Calculated properties

Co3Sb4O6F6 (R3), (10-11) facet, Sb termination above O (out of OF) and OF, from the bulk band edges by HSE06 -> E_vac − E_VBM 6.16 eV
3C-SiC (F-43m), Ru on C's site by r²SCAN with HSE06 band edges (remark: further charges may be stable) -> no. of unpaired e⁻ (charge +2) 2, no. of unpaired e⁻ (charge 0) 0.00
MgAl2SiN4 (I-42m), missing Si atom (V_Si), under the most favorable growth conditions for the defect by r²SCAN with HSE06 band edges (remark: further charges may be stable) -> ΔH_f (E_F = E_VBM + E_g/2) 8.38 eV
AgCuCdSiS4 (I-4), Cd-on-Ag antisite (Cd_Ag) by HSE06 -> (1+/0) level relative to the valence band maximum 2.08 eV, (1+/0) level's depth below the conduction band minimum 0.03 eV
beta-Ga2O3 (C2/m), (100) surface, ending in O over GaO, from the bulk band edges by HSE06 -> E_vac − E_VBM 8.07 eV
PdCrSbO6 (P42nm), (110) facet, 3 O termination above Pd2Cr2Sb2O6 by r²SCAN+U -> displacement of surface oxygen atoms away from the middle of the slab 0.00 Å
α-Si3N4, interstitial P atom (P_i) by DD-RSH-CAM (remark: further charges may be stable) -> (3+/2+) level relative to the valence band maximum 1.43 eV, (3+/2+) level's depth below the conduction band minimum 5.87 eV, (2+/1+) level relative to the valence band maximum 2.57 eV, (2+/1+) level's depth below the conduction band minimum 4.73 eV, (1+/0) level relative to the valence band maximum 3.15 eV, (1+/0) level's depth below the conduction band minimum 4.14 eV
LaYTe3 (Cmcm), interstitial H atom (H_i), under the most favorable growth conditions for the defect by r²SCAN+rVV10 with HSE06 band edges -> ΔH_f (E_F = E_VBM + E_g/2) 1.51 eV
TmIr3B2 (P6/mmm), (11-21) surface, ending in half a plane of Ir over TmIr2B2 by r2SCAN -> WF 4.79 eV
Bi2O1.875S1.125 (P21/c), random mixed crystal by HSE06 (remark: The cell didn't keep the structure that is given, since its atoms moved up to 2.2 Å from their sites, so its values are those of a distorted form) -> theoretical band-gap energy 2.40 eV
KCu2NbSe4 (Ama2), interstitial H, in the growth that favours it most by r²SCAN+rVV10 with HSE06 band edges -> ΔH_f (E_F = E_VBM + E_g/2) 1.92 eV
inverse spinel MgGa2O4 (Imma), interstitial Mg, in the growth that favours it most by r²SCAN with HSE06 band edges (remark: further charges may be stable) -> ΔH_f (E_F = E_VBM + E_g/2) 1.51 eV